Calculated properties

We ran DFT (r2SCAN) on a Zn atom (bonded to 4 O; 3.53 Å from the defect) at an O vacancy (charge 0; the missing O was bonded to 1 Ga and 3 Zn; nearest metals Ga at 1.6 Å, Zn at 1.7 Å, Zn at 1.8 Å, Zn at 2.7 Å and Zn at 3.0 Å) in non-crystalline In–Ga–Zn oxide with [In]:[Ga]:[Zn] = 1:3:6 (remark: not checked against measurements; a learned potential made the glass; with the core hole its sign may differ) and found that its initial-state Zn 1s core-level shift (CLS) from the mean Zn binding energy in the defect-free film is 0.08 eV and its change in the atom's initial-state Zn 1s binding energy on introducing the defect is 0.02 eV.

When a Zn atom (bonded to 4 O and 1 H; to 5 O without the defect; 1.95 Å from the defect) at an O vacancy with one H 3.3 Å away (charge -1; as H on metal; the missing O was bonded to 2 In and 2 Zn; the metals nearest to the vacant site are In at 1.6 Å, Zn at 1.8 Å, Zn at 2.0 Å, Zn at 2.3 Å and Zn at 3.6 Å) in non-crystalline In–Ga–Zn oxide with [In]:[Ga]:[Zn] = 5:1:6 is calculated with DFT (r2SCAN) (remark: not checked against measurements; a learned potential made the glass; it may ionize in a larger cell; metals trap two of the electrons, and in HSE06 such forms are almost never as stable as charge +1; without the cell's charged background, about 0.2 eV higher per unit of positive charge; with the core hole its sign may differ), the initial-state Zn 1s core-level shift (CLS) from the mean Zn binding energy in the defect-free film is 0.03 eV and the change in the atom's initial-state Zn 1s binding energy on introducing the defect is 0.41 eV.